DFT results

DFT (PBEsol) run on ThCr2Si2-type LuIr2Si2 (I4/mmm) finished: density of states within about 0.2 eV of the Fermi energy = 0.326 states/eV per atom, ħω_p (directional average) = 4.554 eV, ω_p (basal plane) = 3.970 eV, Drude plasma energy ħω_p along the c axis = 5.540 eV, directionally averaged resistivity–mean free path product = 15.86 10⁻¹⁶ Ω m², (ρλ)_ab = 19.94 10⁻¹⁶ Ω m²
DFT (PBE) run on Hf3ZrN2 (Amm2), -2% biaxial strain in the (001) plane finished: density of states within about 0.2 eV of the Fermi energy = 0.435 states/eV per atom, mean in-plane stress (negative in compression) = -8.973 GPa